crystal	space group	case	method	remark	lowest zone-center optical phonon frequency (negative if imaginary) [cm^-1]
CdLi2Ge	No. 225	-	PET-OMat-S (machine-learned potential)	-	84.85
Al3P2As	No. 119	-	PET-OMAD-S (machine-learned potential)	-	98.16
NaCl-type CsBr	-	(001) in-plane biaxial strain of -4.5%	PBEsol+D3(BJ)	-	73.59
GaInPAs	No. 156	-	GFN1-xTB (tight binding)	-	38.80
BiRbO3	No. 221	-	PET-OMAD-S (machine-learned potential)	-	103.3
ordered In0.5Ga0.5S	No. 187	at the lattice parameters of InGaSe2	PET-OMat-S+D3(BJ) (machine-learned potential)	-	13.89
WO3	Pm-3m	-1% uniaxial strain along [110]	PBEsol	doubtful	-306.5
SnGe4Si	No. 156	(11-20) in-plane biaxial strain of -2.25%	PBE	-	42.25